Calculated properties

Formula & Space group & System & Functional & Remark & Mean electron effective mass [m_e] \\
\hline
PbTiO3 & P4mm & at 4 GPa & DFT (LDA) & doubtful & 0.69 \\
Li3Sb & Fm-3m, cubic & sheared by +1.8% between the [001] and [110] axes & LDA (VWN) & doubtful: differences from other cells or methods may come from unequal k-meshes, smearings or other settings & 0.37 \\
3R-CuInO2 & - & - & DFT-PBEsol & - & 0.51 \\
ordered Mg0.5Zn0.5O & P3m1, trigonal & +4.5% strain along [0001], no Poisson relaxation & DFT (r2SCAN) & - & 0.28 \\
hexagonal La2O2S & P-3m1 & +1.5% biaxial strain in the (0001) plane & PW91 & - & 0.98 \\
Ca2ZnP2 & I4/mmm, tetragonal & - & DFT-PBEsol & doubtful: the gap is so narrow that the bands may be inverted & 0.46 \\
GeC & R-3m, rhombohedral & under uniaxial strain of +2.4% in the [0001] direction & DFT (LDA) & doubtful: the gap is so narrow that the bands may be inverted & 0.29 \\
scheelite-type BaMoO4 & I41/a & - & DFT (LDA) & doubtful & 2.17 \\
BeZnS2 & P-4m2, tetragonal & - & DFT (LDA) & - & 0.39 \\
Al2PAs & P-4m2 & +1% biaxial strain in the (001) plane & DFT-PBEsol & - & 0.29 \\
zinc-blende BeS & - & - & GLLB-SC & - & 0.37 \\
Ca3Ga3SnGe2H3 & R3, rhombohedral & - & DFT-PBEsol & - & 0.26 \\
ZnGeN2 & R-3m, rhombohedral & biaxially strained by -1.2% in the (0001) plane & DFT-PBEsol & - & 0.39 \\
perovskite KMgF3 & Pm-3m, cubic & at 6 GPa & DFT-PBEsol & - & 0.51 \\
fluorite CeO2 & - & at 5 GPa & DFT (r2SCAN) & doubtful & 3.29 \\
MgZn2Te3 & P3m1, trigonal & using the MgCd2Te3 cell parameters & DFT-PBEsol & - & 0.07 \\